Computed values

r2SCAN+rVV10 run on OCH₃-terminated α-cristobalite SiO₂(101) (4.9 OCH₃/nm²), reaction OMe* + MoOCl4 → MoOCl4(OMe)* (bound by one of its O in the place of that OMe), 1.63 nm² supercell (remark: an unconfirmed saddle) finished: Mo–O separation at the saddle point for the bond that forms = 2.16 Å, O–Si separation at the saddle point for the bond that forms = 2.10 Å, O–Si separation at the saddle point for the bond that breaks = 1.79 Å, lower limit of the transition-state imaginary frequency = 100 1/cm
ωB97M-V//r2SCAN+rVV10 run on surface-hydroxylated (1̄11)-oriented monoclinic HfO₂ carrying 2.3 terminally bound and 2.3 bridged OH per nm², reaction MoOCl4 → MoOCl3* + Cl*, 1.31 nm² supercell (remark: not checked against measurements; other bonds change too) finished: E(adsorbed products) − E(separated reactants) = -2.95 eV
r2SCAN+rVV10 run on clean (100)-oriented TiN surface, reaction [C4H9S]* + WOCl4 → Cl* + [C4H9S]WOCl3* at a full inhibitor layer of butanethiol (bound by BuSH → C4H9S* + ½ H2; 5.6 per nm²), less one molecule per cell,, 1.78 nm² supercell (remark: other bonds change too; the reference layer relaxed to a lower form) finished: Bader charge of the reacting Ti atom at the transition state = 1.96 e, Bader charge of the reacting S atom at the transition state = -0.48 e, Bader charge of the reacting W atom at the transition state = 2.06 e, Bader charge of the reacting Cl atom at the transition state = -0.65 e
transition-state theory on rev-vdW-DF2//r2SCAN+rVV10 run on bare Cu(111) slab, reaction [C5H4N]* + Ru(chd)(CO)3 → [C5H4N]Ru(chd)(CO)2* + CO (Ru(chd)(CO)3 = tricarbonyl(1,3-cyclohexadiene)ruthenium) at a full inhibitor layer of pyridine (bound by pyridine → C5H4N* + ½ H2; 4.7 per nm²), less one molecule per cell,, cell footprint 1.48 nm², gas pressure set to 10 Pa (remark: not checked against measurements; from a constrained structure, not a true saddle; with estimated vibrations) finished: log10[k(250 °C)/s⁻¹] for the adsorbed precursor state reacting = -18.1
transition-state theory on rev-vdW-DF2//r2SCAN+rVV10 run on bare Ru(0001) slab, reaction C8H10N* + H2 → PhNMe2 + H* at a full inhibitor layer of N,N-dimethylaniline (bound by PhNMe2 → C8H10N* + ½ H2; 1.9 per nm²), cell footprint 1.57 nm², gas pressure set to 10 Pa (remark: r2SCAN+rVV10 missed its lab check on layers' densities and losses) finished: E_a for desorption of the gaseous product (Arrhenius, 250 °C) = 2.07 eV, log10 k_des (k_des in s⁻¹) for the gaseous product at 250 °C = 0.3
transition-state theory on r2SCAN+rVV10 run on bare W(110) slab, dimethylbis(methylcyclopentadienyl)hafnium adsorbed on a full inhibitor layer of acetic acid (bound by AcOH → C2H3O2* + ½ H2; 7.4 per nm²), cell footprint 1.48 nm², gas pressure set to 10 Pa (remark: not checked against measurements; with estimated vibrations) finished: log10 of the fractional coverage of physisorbed or chemisorbed intact molecules in equilibrium with the gas at 250 °C, not counting reactions = -10.8